Pt2SSe3 in P2/m, -1.5% uniaxial strain along [010] | PBE+D3(BJ) (remark: doubtful: the average over energy may be far from the value at the Fermi level itself, and can even change the other way) | D(E) averaged from about 0.4 eV below to about 0.4 eV above EF 0.225 states/eV per atom
Mo3W2TaC6 in P3m1, (0001) plane strained biaxially by -0.75% | r²SCAN | D(E) averaged from about 0.4 eV below to about 0.4 eV above EF 0.262 states/eV per atom | strain-induced change in total energy 3.108 meV/atom | average in-plane stress (σxx + σyy)/2 (tensile > 0) -6.307 GPa
eta-Ta2N3 in Pnma | LAK | D(E) averaged from about 0.4 eV below to about 0.4 eV above EF 0.253 states/eV per atom
Ti2Pd2GeSi in Pmn21 | GGA-PBE (remark: doubtful: the average over energy may be far from the value at the Fermi level itself, and can even change the other way) | D(E) averaged from about 0.4 eV below to about 0.4 eV above EF 0.497 states/eV per atom